Computed values

Crystal	Space group	Method	Result
filled skutterudite Fe4P12Y	-	r²SCAN	density 4.87 g/cm3; formation energy with respect to competing phases 31 meV/atom; cohesive energy per atom 4.27 eV/atom; electronic DOS g(EF) 0.37 per eV per atom
As3CaNi5	Cmcm	r²SCAN	density 7.11 g/cm3; formation energy with respect to competing phases -22 meV/atom; cohesive energy per atom 4.31 eV/atom; electronic DOS g(EF) 0.48 per eV per atom
TlSbTe2	R-3m	r2SCAN+rVV10	density 7.15 g/cm3; formation energy with respect to competing phases 20 meV/atom; cohesive energy per atom 2.76 eV/atom
InO3Ta	Pm-3m	r²SCAN	density 8.68 g/cm3; formation energy with respect to competing phases 210 meV/atom; cohesive energy per atom 6.06 eV/atom; electronic DOS g(EF) 0.09 per eV per atom